[CCSD(T)//ωB97X-D3(BJ)] gas-phase dissociative ionization e⁻ + InMeF → InMe + F⁺ + 2 e⁻ (remark: not checked against measurements): 0 K thermochemical threshold energy = 20.94 eV
[harmonic transition-state theory on RPBE//rev-vdW-DF2] Co–H bond cleavage in adsorbed CoH on Co(0001), leaving Co* and H* (remark: the saddle is mainly another motion than the bond's breaking): lg(k_fwd/s⁻¹) at 200 °C = 12.5, lg(k_fwd/s⁻¹) at 300 °C = 12.6, lg(k_fwd/s⁻¹) at 400 °C = 12.7, log10 of the reverse reaction rate per site in s⁻¹ at unit coverages and 300 °C = 10.2